## SrSe [P63/mmc]
r²SCAN results
calculated band gap: 2.19 eV
experimental value: SrSe (NaCl type, Fm-3m): band gap 3.81 eV (single crystal, 2 K, indirect, X conduction band to Γ valence band)

## (110) BaSr2Zn surface [P4/mmm], 11.2-Å-thick slab
r²SCAN results
calculated band gap: 0.00 eV

## Pb4S2SeTe [R-3m], (10-10) surface, 5.0 Å film
SOGGA results
calculated band gap: 0.86 eV

## (11-20) Rb2NaMnH6 surface [P-3m1], 8.9-Å-thick slab
HISS results
calculated band gap: 2.49 eV

## Ru2CoAl3 [P4/mmm], (101) surface, 8.4 Å film
HSE06 results
calculated band gap: 0.00 eV

## CaMgAu2, slab model of the (10-10) surface, ≈9-Å-thick layer with the outermost Au substituted by Zn, indices in the ordered crystal's lattice basis
r²SCAN results
calculated band gap: 0.00 eV

## MgZn3Cd2S4Se2 [P1]
HSE06 results
calculated band gap: 2.75 eV

## (11-20) BaCuSi surface [P-6m2], 8.2-Å-thick slab
LDA results
calculated band gap: 0.00 eV

## SnP2O6F2 [P-3], atomically thin sheet, thickness of 2 layers
LDA results
calculated band gap: 4.65 eV

## LaCu3 [P6_3/mmc]
r2SCAN+SOC results
calculated band gap: 0.00 eV

## HfTi2Si2 [P4/mbm]
HISS results
calculated band gap: 0.00 eV

## Sc2Rh3Ga [P-3m1], (10-10) surface, 11.4 Å film
HSE06 results
calculated band gap: 0.00 eV